First-principles data

With r2SCAN, we obtain for substitutional carbon on the aluminum site in wurtzite aluminium nitride (P63mc) (spin magnetic moments of 0 and 1 μB in charge states +1 and 0, respectively) (remark: one vibration describes it poorly; such values missed their lab check) a Huang–Rhys factor S for relaxation in charge state +1 from the geometry of charge state 0 of 17, an effective phonon energy ħΩ in charge state +1, along the +1/0 configuration coordinate of 70 meV, an effective phonon energy ħΩ in charge state 0, along the +1/0 configuration coordinate of 40 meV and a FWHM at 0 K of the luminescence from hole capture by a centre of charge 0 of 0.46 eV.